Computed values

formula; space group; system; method; remark; result
intermediate of the gas-phase reaction Ru(C2H5)Cp(CO)2 + Si(NH2)4 → Ru(C2H5)(NH2)(CO)2 + Si(NH2)3(cyclo[CHCHCHCHCH]); -; "singlet, with both the old and the new bonds; second reactant: a molecular model of an amino group; surface modeled: silicon nitride"; ωB97X-D3(BJ); -; "distance between the Ru and C atoms whose bond is broken in the reaction 2.50 Å; Mayer bond index of the Ru-C bond that the reaction cleaves 0.60; distance between the Si and N atoms whose bond is broken in the reaction 1.95 Å; Mayer bond index of the Si-N bond that the reaction cleaves 0.77; Ru-N bond distance (bond that forms during the reaction) 2.10 Å; Mayer bond index of the Ru-N bond that the reaction creates 0.51"
rutile germanium dioxide; -; point defect W_{Ge}; G0W0 from r2SCAN + r2SCAN relaxation energies; "spin-orbit coupling matters here, and is left out; less sure for a partly filled d or f shell; the host's gap may be too narrow; not converged with the cell's size; not checked against measurements"; transition level ε(2+/1+) measured from the VBM 1.78 eV
6-layer stack of BN in Ab Bc Ab Bc Ca Bc stacking; -; atomic planes listed from the bottom, A/B/C for anions and a/b/c for cations; rev-vdW-DF2 with spin-orbit coupling; not checked against measurements; "absolute K-point VBM position (referenced to the vacuum above) -5.896 eV; VBM weight on layer 1 from the bottom 98 %; VBM weight on layer 2 from the bottom 0.00 %; VBM weight on layer 3 from the bottom 2 %; VBM weight on layer 4 from the bottom 0.00 %; VBM weight on layer 5 from the bottom 0.00 %"
third transition state in the aqueous cleavage of the Si-N bond of SiF2-NH in the ring SiF2NH(SiH2NH) (a cluster model of silicon nitride) by water (helped by H3PO4); -; "3 further explicit waters, etchant at 1 mol/L, associative path; at this point: Si-O forms"; ωB97M-V/SMD//B3LYP-D4; -; "WBI of the Si–N bond to the leaving group 0.75; net atomic charge of the silicon centre from intrinsic atomic orbitals 1.89 e; q_IAO(leaving N) -1.18 e; Wiberg index of the developing Si···O bond 0.10"
hydroxylated (101) face of α-cristobalite SiO2 with 4.9 OH nm⁻² present as single silanols; -; gain peak (mostly the symmetric C-H stretch of CH3 bonded to In) in the infrared difference spectrum (after less before, reacting groups only, field normal to the surface, 20 cm-1 line width) of the step Hf-O-H* + InMe3 → Hf-O-InMe2* + CH4 (earlier: HfCl4 binds at O-H and loses Cl as HCl, then H2O replaces the grafted group's Cl with OH, releasing HCl (three times)), cell area 1.6 nm²; r2SCAN+rVV10; "not checked against measurements; the product may have lower forms"; increase in I_IR per cell, reported as one line of the same peak amplitude 10 km/mol
sapphire (alumina); -; point defect Os_{Al}, charge +2, spin 3/2, about C3 symmetry, nucleus: O with 3 Al at 1.92 to 2.11 Å and 1 Os at 1.96 Å, 1.96 Å from the atom with the most spin, mean of 3 alike; r2SCAN on HSE06 geometries; -; spin-up minus spin-down electron count in the atom's Voronoi cell 0.099 electrons
cubic Cu (copper); Fm-3m; Mn randomly substituted for Cu, c = 2.9/100 per lattice site, FM starting guess; DFT-PBEsol; from only two cells; "smallest nearest-neighbour separation between manganese atoms 2.58 Å; smallest separation between any manganese atom and its nearest copper neighbour 2.49 Å; smallest nearest-neighbour separation between copper atoms 2.49 Å"
aqueous cleavage of the Si-Ge bond of Si(OH)2-Ge on an edge of a ten-atom cage cut from silicon and capped with H, as on a (100) face, with Si elsewhere (a cluster model of SiGe) by water; -; in neat water with 3 additional explicit waters, associative route; ωB97M-V/C-PCM//B3LYP-D4; "this method missed its lab check; ωB97M-V's barriers for Ge and SiGe are far above those from measured etch rates"; "activation free energy at 25 °C (largest rise from the reactants or any earlier minimum) 60.1 kJ mol⁻¹; common logarithm of the transition-state theory (TST) rate per bond per second in pure water at 25 °C 2.3"
a-InGaZnO (In:Ga:Zn = 1:4:1); -; "Ga atom (with a share of the trapped electrons; neighbours O at 1.88, 1.90 and 1.91 Å; nearest metal Ga at 2.44 Å; 2.62 Å from the defect) at an O vacancy holding one H (charge -1; as H on metal; the missing O was bonded to 1 In, 2 Ga and 1 Zn; nearest metals Ga at 1.7 Å, Zn at 2.1 Å, In at 2.3 Å, Ga at 2.6 Å and Ga at 3.4 Å)"; HSE06 on r2SCAN geometries; "such values missed their lab check; a learned potential made the glass; metals trap two of the electrons, and in HSE06 such forms are almost never as stable as charge +1; includes a lasting rearrangement of the glass"; "⁷¹Ga quadrupolar coupling constant C_Q -16.9 MHz; asymmetry η_Q of the quadrupole coupling tensor 0.86"
tetragonal Mg1 Se2 Zn1; P-4m2; point defect Ti_{Zn}, alloy with ordered site occupancies; r2SCAN+rVV10; -; "titanium Bader net charge at a total defect charge of +2 1.74 e; titanium Bader net charge at a total defect charge of +1 1.60 e; titanium Bader net charge at a total defect charge of 0 1.35 e"
aqueous conversion of [Ge(H2PO4)2(OH)3(H2O)]⁻ (octahedral, singlet, ligand bound by 2 phosphoryl O, protonated at phosphoryl O ×4) to [Ge(H2PO4)2(OH)3]⁻ (trigonal bipyramidal, singlet, ligand bound by 2 phosphoryl O, protonated at phosphoryl O ×4); -; "balanced by liquid water; ligand, in any protonation state: phosphate"; ωB97M-V/SMD//B3LYP-D4 with 12 explicit outer waters and a learned potential's vibrations; "not checked against measurements; unsure by about 10 kJ/mol"; standard Gibbs energy change (ΔG°, 25 °C) 24.0 kJ mol⁻¹
near-interfacial H_i defect in an a-La2O3/a-SiO2 stack; -; d = 2.8 Å from interface 1 (a-La2O3 side), La_1O_1 neighbour shell at q = +1, La_4 at q = -1, E_F = E_V of a-La2O3, H2 molecule reservoir; DFT (r2SCAN); "one site in one model; not checked against measurements"; E^f (q = +1) -2.36 eV